DFT results

ruthenium deposition on Ru(0001) via successive CpRuMe(CO)2 and O₃ thermal ALD half-cycles, doses: 10 Pa for 2 s then 100 Pa for 10 s, with 5 s purges
functional: a mean-field microkinetic model on r2SCAN+rVV10//rev-vdW-DF2 (worse than guessing on published processes)
remark: this model missed its lab check; the model has no sink for the precursor's carbon, so any that stays limits growth; self-limited growth
net growth per cycle (GPC) of Ru at 300 °C: 3.2 atoms/nm²
net growth per cycle (GPC) of Ru at 400 °C: 3.2 atoms/nm²